Formula  Case  Theory  Remark  Result
gaseous TiCl2Br  name: bromodichlorotitanium  ωB97M-V without VV10//ωB97X-D3(BJ)  -  μ 0.02 D
gaseous BH2(NHtBu)  name: (tert-butylamino)borane  ωB97M-V without VV10//ωB97X-D3(BJ)  -  μ 2.10 D
gaseous NiH(SiH3)(CO)3  -  ωB97X-D3(BJ)  a species has a lower, rearranged form  dipole moment μ 0.35 D
gaseous IrH(C2H4)(acac)(NH2)  acac: acetylacetonate  ωB97X-D3(BJ)  -  dipole moment μ 1.70 D
gaseous InH3(NMe3)  name: trihydrido(trimethylamine)indium  ωB97M-V without VV10//ωB97X-D3(BJ)  -  μ 4.46 D
gaseous Cd(C11H22N2PSSe)2 (C11H22N2PSSe has SMILES CC(C)P(=S)(N=C([Se-])N1CCCC1)C(C)C)  from the crystal with space group P-1, 2 formula units per primitive cell, an ordered model of a disordered crystal  rev-vdW-DF2  -  dipole moment μ 0.98 D; Cd-S bond length (avg.) 2.575 Å; Cd-Se bond length (avg.) 2.626 Å
gaseous SnHF2  name: difluorohydridotin  ωB97M-V without VV10//ωB97X-D3(BJ)  -  μ 3.48 D
gaseous Ni(tmeda)Cl2  tmeda: tetramethylethylenediamine  ωB97X-D3(BJ)  -  dipole moment μ 8.09 D
gaseous IrCp  -  ωB97X-D3(BJ)  -  dipole moment μ 0.71 D
pair of neutral O and Sr atoms in vacuum  lowest electronic state found, positive if the Sr end is positive  scalar-relativistic r2SCAN  -  electric dipole moment at an internuclear distance of 0.15 Å 0.64 D; electric dipole moment at an internuclear distance of 0.2 Å 0.48 D; electric dipole moment at an internuclear distance of 0.25 Å -0.31 D; electric dipole moment at an internuclear distance of 0.3 Å -0.03 D; electric dipole moment at an internuclear distance of 0.35 Å 0.04 D; electric dipole moment at an internuclear distance of 0.4 Å 2.16 D
gaseous MnCp(vtms)(CO)2  vtms: vinyltrimethylsilane  PBE0-D3(BJ)  -  electric dipole moment 2.74 D; energy of the highest-lying occupied molecular orbital -6.45 eV; computed HOMO/LUMO gap, ΔE_H-L 6.06 eV; zero-point energy (ZPE) 681.3 kJ/mol; S°(298 K) 587 J/(mol K); harmonic wavenumber of the strongest infrared band 2032 cm-1
gaseous Zn(dmae)2  name: bis(2-dimethylaminoethoxo)zinc  ωB97M-V without VV10//ωB97X-D3(BJ)  -  μ 4.20 D
an isolated pair of neutral Pd and Bi atoms  lowest electronic state found, positive if the Bi end is positive  scalar-relativistic r2SCAN  -  electric dipole moment at an internuclear distance of 0.9 Å 0.64 D; electric dipole moment at an internuclear distance of 1 Å 0.89 D; electric dipole moment at an internuclear distance of 1.1 Å 0.61 D; electric dipole moment at an internuclear distance of 1.2 Å 0.87 D; electric dipole moment at an internuclear distance of 1.3 Å 1.20 D; electric dipole moment at an internuclear distance of 1.4 Å 0.86 D
gaseous ZrCl3I  -  ωB97X-D3(BJ)  -  dipole moment μ 0.45 D
gaseous Co(NH2NH)Cl  -  ωB97X-D3(BJ)  -  dipole moment μ 5.68 D
gaseous PbH2  -  PBE0-D3(BJ)  -  electric dipole moment 1.43 D; energy of the highest-lying occupied molecular orbital -6.73 eV; computed HOMO/LUMO gap, ΔE_H-L 3.89 eV; zero-point energy (ZPE) 23.8 kJ/mol; S°(298 K) 238 J/(mol K); harmonic wavenumber of the strongest infrared band 1623 cm-1
gaseous Ru(OSi(OH)3)Cp  -  ωB97X-D3(BJ)  -  dipole moment μ 1.90 D
pair of neutral Mn and Sb atoms in vacuum  lowest electronic state found, positive if the Sb end is positive  scalar-relativistic r2SCAN  -  electric dipole moment at an internuclear distance of 1.3 Å 0.13 D; electric dipole moment at an internuclear distance of 1.4 Å -0.36 D; electric dipole moment at an internuclear distance of 1.5 Å -0.80 D; electric dipole moment at an internuclear distance of 1.6 Å -1.19 D; electric dipole moment at an internuclear distance of 1.8 Å -2.34 D; electric dipole moment at an internuclear distance of 2 Å -2.88 D
gaseous Sn(NEtMe)  name: (ethylmethylamido)tin  ωB97M-V without VV10//ωB97X-D3(BJ)  -  μ 0.84 D
gaseous TaCl4(OPh)  name: tetrachloro(phenoxo)tantalum  ωB97M-V without VV10//ωB97X-D3(BJ)  -  μ 3.72 D
gaseous AlF3  -  PBE0-D3(BJ)  -  electric dipole moment 0.00 D; energy of the highest-lying occupied molecular orbital -11.77 eV; computed HOMO/LUMO gap, ΔE_H-L 10.07 eV; zero-point energy (ZPE) 20.3 kJ/mol; S°(298 K) 278 J/(mol K); harmonic wavenumber of the strongest infrared band 957 cm-1
pair of neutral Cu and Cd atoms in vacuum  lowest electronic state found, positive if the Cd end is positive  scalar-relativistic r2SCAN  -  electric dipole moment at an internuclear distance of 1.3 Å 0.37 D; electric dipole moment at an internuclear distance of 1.4 Å 0.40 D; electric dipole moment at an internuclear distance of 1.5 Å 0.42 D; electric dipole moment at an internuclear distance of 1.6 Å 0.43 D; electric dipole moment at an internuclear distance of 1.8 Å 0.45 D; electric dipole moment at an internuclear distance of 2 Å 0.51 D
gaseous Ta(SiH3)Cl4  -  PBE0-D3(BJ)  -  electric dipole moment 0.41 D; energy of the highest-lying occupied molecular orbital -7.73 eV; computed HOMO/LUMO gap, ΔE_H-L 4.50 eV; zero-point energy (ZPE) 77.9 kJ/mol; S°(298 K) 448 J/(mol K); harmonic wavenumber of the strongest infrared band 848 cm-1
gaseous triplet Ru(PhEt)(SiH3)2  PhEt: ethylbenzene  ωB97X-D3(BJ)  a species has a lower, rearranged form; a species is a high-lying triplet, not what would really form  dipole moment μ 6.27 D
gaseous ZrCp(NEtMe)3  -  PBE0-D3(BJ)  -  electric dipole moment 0.32 D; energy of the highest-lying occupied molecular orbital -5.57 eV; computed HOMO/LUMO gap, ΔE_H-L 5.25 eV; zero-point energy (ZPE) 1086.8 kJ/mol; S°(298 K) 679 J/(mol K); harmonic wavenumber of the strongest infrared band 2971 cm-1
gaseous MoOI2  -  PBE0-D3(BJ)  -  dipole moment μ 0.22 D; highest occupied molecular orbital (HOMO) level -7.08 eV; computed energy gap between the HOMO and LUMO 3.63 eV; zero-point energy (ZPE) 11.1 kJ/mol; S°(298 K) 372 J/(mol K)
pair of neutral Rb and Tc atoms in vacuum  lowest electronic state found, positive if the Tc end is positive  scalar-relativistic r2SCAN  -  electric dipole moment at an internuclear distance of 0.8 Å -0.91 D; electric dipole moment at an internuclear distance of 0.9 Å 0.18 D; electric dipole moment at an internuclear distance of 1 Å 0.25 D; electric dipole moment at an internuclear distance of 1.1 Å -0.21 D; electric dipole moment at an internuclear distance of 1.2 Å 0.16 D; electric dipole moment at an internuclear distance of 1.3 Å 0.15 D
gaseous Ta(C8H5F3NO)(OiPr)4 (C8H5F3NO has SMILES [O-]C(=Cc1ccccn1)C(F)(F)F)  from the crystal with space group P21/c, 4 formula units per primitive cell, hypothetical packing copied from the Nb analogue  rev-vdW-DF2  -  dipole moment μ 4.67 D; Ta-O bond length (avg.) 1.952 Å; Ta-N bond length (avg.) 2.367 Å
gaseous Ge(OH)(Me-amd)  name: (N,N'-dimethylacetamidinato)(hydroxo)germanium  ωB97M-V without VV10//ωB97X-D3(BJ)  -  μ 5.06 D
gaseous Ga(CH2SiMe3)3 (CH2SiMe3 has SMILES C[Si](C)(C)[CH2-])  from the crystal with space group P-1, 2 formula units per primitive cell, hypothetical packing copied from the In analogue  rev-vdW-DF2  -  dipole moment μ 0.19 D; Ga-C bond length (avg.) 1.975 Å
gaseous TiF4(NCMe)  name: (acetonitrile)tetrafluorotitanium  ωB97M-V without VV10//ωB97X-D3(BJ)  -  μ 8.13 D
gaseous PI3  name: phosphorus triiodide  ωB97M-V without VV10//ωB97X-D3(BJ)  -  μ 0.04 D